Calculated properties

Ag-Co-Al compound AgCoAl (I4mm), (100) face, 4.3-Å-thick slab by PBEsol => surface energy σ 2.03 J/m²
scandium yttrium nitride (Sc$_4$Y$_3$N$_7$) (C2/m), neutral Y-site vacancy (site 1 of 2), supercell size: 42 atoms by r²SCAN (remark: doubtful: the moment doesn't fit the electron count, so bands are partly filled on this k-mesh) => total magnetization of the cell 1.556 Bohr magnetons, highest spin moment of any atom 0.301 Bohr magnetons
Pt-Pd-Ni compound PtPd$_2$Ni (R3m) by r²SCAN => calculated band gap E$_g$ 0.00 eV
TaMo2 (Cmcm), (001) surface, 4.5 Å film by WC => workfunction 4.27 eV
ordered Zr$_{0.5}$Ti$_{0.5}$O$_2$ (C2/m) by PBEsol => cell volume per atom 12.9 Å³/atom
indium gallium selenide (In$_2$GaSe$_3$) (P1), 2D slab, 1 layer thick by PBE+D3(BJ) => E$_{form}$ -0.44 eV per atom
ruthenium nickel germanide (RuNiGe$_2$) (P4/mmm), (110) face, 6.4-Å-thick slab by PBE => mean density of states in a window of roughly ±0.2 eV centred on E$_F$ 0.694 states/eV per atom
15R-SiC (R3m), neutral Si-on-C antisite (site 2 of 5), 40-atom cell, C-rich by SevenNet-0 (machine-learned potential) => formation enthalpy 4.79 eV
CaZrPt6 (P4/mmm), neutral Ca vacancy, 32-atom cell, from the pure elements by PET-OMat-S (machine-learned potential) => formation enthalpy 3.48 eV
Ca-Ag compound Ca$_2$Ag$_7$ (Cmcm), (001) face, 7.1-Å-thick slab by SCAN (remark: doubtful: it includes the strain energy of another functional's geometry) => surface energy σ 0.88 J/m²
MoSeTe (P$\bar{3}$m1), 2D slab, layer count 3 by PBE0@PBE => calculated minimum direct band gap 2.466 eV
indium gallium oxide (InGaO$_3$) (Cm), neutral O-site vacancy (site 2 of 6), supercell size: 30 atoms by PBEsol => avg. 1NN radial relaxation around the defect (+ outward, − inward) -0.308 Å, largest displacement of a host atom 0.435 Å